Calculated properties

Q: What does LAK on r2SCAN geometries give for an In atom (bonded to 5 O and 1 H; to 5 O without the defect; 2.34 Å from the defect) at interstitial H (charge -1; as H on metal; nearest metals Ga at 1.7 Å, In at 2.3 Å, Ga at 2.5 Å, Ga at 2.6 Å and Zn at 3.1 Å) in amorphous InGaZnO4 generated with a cooling rate of 270 K/ps (remark: such values missed their lab check, which had only other elements; a learned potential made the glass; usually not the lowest form at this charge)?
A: The ¹¹⁵In nuclear quadrupole coupling constant (C_Q) is -114 MHz.

Q: What does LAK on r2SCAN geometries give for an In atom (bonded to 5 O at 2.04 to 2.19 Å) in amorphous phase of In-Ga-Zn-O with 2:2:1 cation stoichiometry (pristine, quenched model 6) (remark: such values missed their lab check, which had only other elements; a learned potential made the glass; the sign means little, as η is near 1)?
A: The ¹¹⁵In nuclear quadrupole coupling constant (C_Q) is -225 MHz.